heavily doped SiGe (F-43m) with 3.12% substitution of Ge by Al ([Al] = 7.3×10²⁰ cm⁻³) (ordered alloy, neutral dopants in a periodic supercell, undoped r2SCAN lattice parameters, without SOC) was studied in DFT (r2SCAN) (remark: the same calculation in HSE06 missed its lab check), where its hole optical mass equals 0.323 m₀ and its bare free-carrier plasmon energy equals 1.77 eV.